{"formula": "indium gallium selenide InGaSe₂", "sg": "P6̄m2", "xc": "HSE06@PBE", "theoretical minimum direct band gap [eV]": 1.133}